| crystal | symmetry | system | theory | result | measured |
|---|---|---|---|---|---|
| Mn$_3$Br$_4$Cl$_4$ | C2/m | - | r2SCAN+rVV10 | mean atomic volume 25 Å³/atom | - |
| LiAsTeS | Pmc2$_1$ | - | r2SCAN+D4 | net magnetization 0.0 μB/atom | - |
| LiMnAsO$_4$ | Cmcm | element: Li | r2SCAN+U | mean binding energy of the Li 3.54 eV per atom; mean voltage for removing all the Li 3.54 V; swelling with the Li, against the emptied crystal 11.4 %; energy above rivals with all the Li removed 4 meV per atom; mean voltage of taking out all its Li 3.54 V | - |
| Mn$_4$AsCl$_5$ | C2/m | - | r2SCAN+U+rVV10 | ΔH$_f$ -1.2 eV/atom | - |
| NpFeB$_4$ | Pbam | - | r2SCAN | crystallographic density D$_x$ 9.57 g/cm³; energy above the convex hull of competing phases -15 meV per atom; cohesive energy 6.15 eV/atom; electronic DOS g(E$_F$) 0.30 per eV per atom | - |
| CaBi$_2$Te$_2$S$_2$ | Pnma | - | rev-vdW-DF2 | calculated direct band gap 0.88 eV | - |
| CsV(SO$_4$)$_2$ | P-3 | - | r2SCAN+U | mean atomic volume 15 Å³/atom | - |
| CdGaAlS$_4$ | P3m1 | - | HSEsol | ΔH$_f$ -0.9 eV/atom | - |
| HgTi$_2$N$_2$Cl$_4$ | C2/c | - | r2SCAN+rVV10 | mean atomic volume 20 Å³/atom | - |
| Sr$_2$Ru$_3$O$_9$(OH) | Cm | - | r2SCAN | mean atomic volume 12 Å³/atom | - |
| LiTiAl$_2$ | I4/mmm | - | r2SCAN | ΔH$_f$ -0.1 eV/atom | - |
| CdAl$_2$Se$_4$ | Pc | - | HSEsol | net magnetization 0.0 μB/atom | - |
| beta-MgPd$_3$ | Pm-3m | - | r2SCAN | ΔH$_f$ -0.5 eV/atom | - |
| Hf$_5$Sn$_2$Te$_2$Se$_{10}$ | Pm | - | r2SCAN+rVV10 | mean atomic volume 28 Å³/atom | - |
| Hg2RhTaO6 | C2 | - | r2SCAN | calculated band-gap energy 0.9 eV | - |
| GdTi$_3$Te$_6$ | R-3 | - | r2SCAN | maximum local magnetic moment 7.01 μ_B; μ$_{0M}$ 0.24 T | - |
| CsBiS$_2$ | R-3m | - | HSE06 with spin-orbit coupling | calculated band-gap energy 1.4 eV | CsBiS2 (γ): band gap 1.1 eV |
| BeFeCl$_4$ | Cmcm | - | r2SCAN+rVV10 | mean atomic volume 20 Å³/atom | - |
| Ca$_3$Al$_2$N$_4$ | C2/c | - | DD-r2SCANH | calculated band-gap energy 4.4 eV | - |
| CdPoO$_3$ | Pna2$_1$ | - | HSE06 | calculated band-gap energy 3.9 eV | - |
| NaScSe$_2$ | Pmmn | - | r2SCAN | calculated direct band gap 1.64 eV | - |
| MgMn$_3$NCl$_5$ | P2$_1$/m | - | r2SCAN+U+rVV10 | mean atomic volume 19 Å³/atom | - |
| BaNiSn3 | I4mm | - | r2SCAN | net magnetization 0.0 μB/atom | - |
| MgPtGa$_2$ | Cmcm | - | r2SCAN | mean atomic volume 17 Å³/atom | - |
| K2WMoO6 | C2/m | - | r2SCAN+U | mean atomic volume 13 Å³/atom | - |
| Ni$_2$Mn$_3$F$_{10}$ | C2/m | element: Mn | r2SCAN+U+V (U and V by linear response) | fundamental gap from Hubbard-corrected r2SCAN (r2SCAN+U+V) 4.33 eV | - |
| LiSiON | Pca21 | - | PBE | compression modulus 103 GPa | - |
| CaMn$_2$N$_2$ | P-3m1 | - | r2SCAN | crystallographic density D$_x$ 4.68 g/cm³; cohesive energy 4.36 eV/atom | - |
| elpasolite Rb$_2$NaFeF$_6$ | - | - | r2SCAN | calculated direct band gap 2.82 eV | - |
| Th$_2$Pd$_2$Sn | P4/mbm | - | r2SCAN | energy above the convex hull of competing phases -16 meV per atom | - |
| TlLaHf$_2$S$_6$ | Pmc2$_1$ | - | r2SCAN with spin-orbit coupling | r2SCAN VBM valley splitting 0.000 meV | - |
| Ba$_2$LaTaO$_6$ | C2/m | - | r2SCANh | calculated direct band gap 5.07 eV; crystallographic density D$_x$ 7.12 g/cm³; energy above the convex hull of competing phases -31 meV per atom | - |